Calculated properties

| Formula | Case | Theory | Remark | Stable charge with the Fermi level at the VBM of Si [e] | Stable charge with the Fermi level at the CBM of Si [e] |
|---|---|---|---|---|---|
| vacant Si site near the boundary between Si4O5N2 and a Si(001) substrate | 1.8 Å into the Si from interface 2, at a site bonded to 4 Si | DFT-HSE06 | one site in one model; shallow levels aren't counted; includes a wider rearrangement of the stack | 0.00 | -1 |
| an N vacancy near the interface of Si3N4 on Si(001) | 0.1 Å into the Si from interface 1, at a site bonded to 3 Si | DFT-HSE06 | one site in one model; shallow levels aren't counted | 1 | -1 |
| nitrogen vacancy (V_N) in the vicinity of the Si2N2O/Si(001) interface | 3.2 Å into the amorphous Si2N2O from interface 2, at a site bonded to 3 Si | DFT-HSE06 | one site in one model; shallow levels aren't counted | 1 | -1 |
| interstitial H near the interface of SiO2 on Si(001) (model 2) | 7.3 Å into the Si from interface 1, bonded to 2 Si at charge +1, bonded to 1 Si at charge -1 | DFT-HSE06 | one site in one model; shallow levels aren't counted; its depth differs with its charge | 1 | -1 |
| interstitial H near the interface of Hf0.5Zr0.5O2/SiO2 on Si(001) | 1.0 Å into the Si from interface 1, the upper (001) face of Si against SiO2, bonded to 2 Si at charge +1, bonded to 1 Si at charge -1 | DFT-r2SCAN | one site in one model; shallow levels aren't counted; its depth differs with its charge | 1 | -1 |
| an O vacancy near the interface of HfO2/SiO2 on Si(110) | 1.5 Å into the amorphous HfO2 from interface 2, the first interface of SiO2 with HfO2, at a site bonded to 3 Hf | DFT-HSE06 | one site in one model; shallow levels aren't counted; a lower structure may be missing | 2 | 0.00 |
| oxygen vacancy (V_O) in the vicinity of the Al2O3/Si(001) interface | 6.7 Å into the amorphous Al2O3 from interface 1, the upper (001) face of Si against Al2O3, at a site bonded to 3 Al | DFT-HSE06 | one site in one model; shallow levels aren't counted; includes a wider rearrangement of the stack; a lower structure may be missing | 2 | 0.00 |
| vacant Si site near the boundary between HfO2 and a Si(001) substrate | 4.6 Å into the Si from interface 1, the upper (001) face of Si against HfO2, at a site bonded to 4 Si | HISS | one site in one model; shallow levels aren't counted; the defect moves or rebonds away from this site | 0.00 | -1 |
| a Si dangling bond (backed by two Si and one O) near the interface of ZrO2/SiO2 on Si(001) | 0.6 Å into the Si from interface 1, the upper (001) face of Si against SiO2 | DFT-HSE06 | one site in one model; shallow levels aren't counted | 1 | 0.00 |